Computed values

GGA-PBEsol predicts that Y2CN2O2 in P-3m1 (+4.5% shear strain between [11-20] and [1-100]) (remark: without LO-TO splitting) has a maximum zone-center phonon frequency (no LO-TO splitting) of 2115 cm^-1. PET-OMAD-S (machine-learned potential) gives Zn7S2Se3Te2 in R3m (remark: without LO-TO splitting) a maximum zone-center phonon frequency (no LO-TO splitting) of 324 cm^-1.